Task: estimate the r²SCAN result for K₂Ag₂In [Immm].
Answer: reflectivity difference ΔR between polarisations at λ = 633 nm 65 points, ⟨ε_2^inter⟩ (λ = 800–2500 nm) 12.0, mean absorption cross section per unit volume of a small sphere in water at wavelengths from 700 to 1350 nm 4.9 μm² per μm³ and mean absorption cross section per unit volume of a small sphere in water at wavelengths from 400 to 700 nm 36.0 μm² per μm³

Task: estimate the r2SCAN+rVV10 result for Bi₃SeS₃ [P2₁/m].
Answer: reflectivity difference ΔR between polarisations at λ = 633 nm 13 points, ⟨ε_2^inter⟩ (λ = 800–2500 nm) 7.8, mean absorption cross section per unit volume of a small sphere in water at wavelengths from 700 to 1350 nm 7.1 μm² per μm³ and mean absorption cross section per unit volume of a small sphere in water at wavelengths from 400 to 700 nm 10.9 μm² per μm³